First-principles data

At the MS1 level, Rb$_{3}$NbS$_{2}$Te$_{2}$ [Fmm2] shows an electron band mass of 1.11 m0.

According to DFT-PBEsol, Ba$_{2}$CaAl$_{2}$P$_{4}$ [C2/m] (remark: doubtful: the gap is so narrow that the bands may be inverted) has an electron band mass of 0.29 m0.

According to DFT-HSE06, BaSeP$_{2}$O$_{8}$ [C2/m] (remark: doubtful) has an electron band mass of 0.95 m0.

According to DFT-PBEsol, SrPb$_{2}$V$_{2}$O$_{8}$ [R$\bar{3}$m] has an electron band mass of 1.05 m0.

According to r2SCAN+D4, Li$_{2}$Ba$_{2}$PSb [P$\bar{6}$m2] has an electron band mass of 0.40 m0.

At the PBEsol+D3(BJ) level, InAl2GaAs2Sb2 [Cm] shows an electron band mass of 0.06 m0.

At the HSE06+D3(BJ) level, ScAsS$_{3}$ [P2$_{1}$/m] shows an electron band mass of 0.54 m0.

At the DFT-HSE06 level, MgGa2Se3Te [C2] shows an electron band mass of 0.21 m0.

According to DFT-PBEsol, GaB$_{2}$P$_{3}$ [Imm2] has an electron band mass of 0.32 m0.

At the r2SCAN+rVV10 level, a 2D form of PbAt$_{2}$ [P6$_{3}$mc] (number of layers: 1) shows an electron band mass of 0.20 m0.

According to TASK, ZnSbI [Cmcm] has an electron band mass of 0.26 m0.

At the HSE06+D3(BJ) level, a 2D form of TeAsCl [P6$_{3}$mc] (2 layers thick) shows an electron band mass of 0.20 m0.

At the DFT-PBEsol level, Hf$_{2}$Ni$_{2}$GaSb [I$\bar{4}$2d] shows an electron band mass of 0.52 m0.

According to DFT-HSE06, YSbS$_{3}$ [P2$_{1}$/m] (remark: doubtful) has an electron band mass of 0.77 m0.

At the DFT-PBEsol level, CaLaCuTe$_{3}$ [P2$_{1}$/m] shows an electron band mass of 0.40 m0.

According to rVV10, a 2D form of W$_{2}$Mo$_{3}$Se$_{10}$ [Cm] (2 layers thick) (remark: doubtful) has an electron band mass of 1.58 m0.

At the SOGGA11 level, LaYTa2O8 [C2] shows an electron band mass of 1.71 m0.

According to rVV10, RhPCl$_{2}$ [P3m1] has an electron band mass of 0.59 m0.

According to TM, Li$_{2}$MgZrSe$_{4}$ [P2/m] has an electron band mass of 0.37 m0.

At the DFT-PBEsol level, NaAgTa$_{2}$N$_{4}$ [I$\bar{4}$] shows an electron band mass of 0.67 m0.

According to DFT-r2SCAN, Ga$_{2}$AlB$_{2}$P$_{5}$ [Cm] has an electron band mass of 0.34 m0.

At the DFT-PBEsol level, RbLiWO$_{4}$ [I$\bar{4}$] shows an electron band mass of 0.67 m0.

According to r2SCAN+SOC, Sr$_{2}$AsCl [R$\bar{3}$m] (remark: doubtful) has an electron band mass of 0.47 m0.

According to DFT-r2SCAN, In$_{3}$GaAl$_{2}$AsSb$_{5}$ [P1] has an electron band mass of 0.05 m0.

At the MS1 level, Ge$_{2}$SeTe [Pmc2$_{1}$] shows an electron band mass of 0.24 m0.

At the DFT-PBEsol level, Zn2AlNO2 [Cmc21] shows an electron band mass of 0.25 m0.

At the HSE06+D3(BJ) level, a 2D form of AgC$_{4}$N$_{3}$ [Ima2] (2 layers thick) shows an electron band mass of 1.37 m0.

According to HISS+SOC, a 2D form of MgTeMoO$_{6}$ [P2$_{1}$2$_{1}$2] (2 layers thick) has an electron band mass of 1.05 m0.

At the TASK level, Al2InAs3 [Cmc21] shows an electron band mass of 0.38 m0.

According to DFT-r2SCAN, K$_{2}$SrZn$_{2}$S$_{4}$ [C2/m] has an electron band mass of 0.31 m0.

At the LAK level, GaBN$_{2}$ [Amm2] shows an electron band mass of 0.56 m0.

According to GLLB-SC, SnO [Pca2$_{1}$] has an electron band mass of 0.50 m0.